Computed values

GFN1-xTB (tight binding) run on ordered Ga0.75Al0.25P0.25As0.75 [P3m1] finished: V/N = 23.0 A^3/atom